Computed values

crystal & symmetry & functional & effective mass of electrons [m₀] \\
\hline
Hf1 In1 Li1 Pt1 & F$\bar{4}$3m & WC & 1.27 \\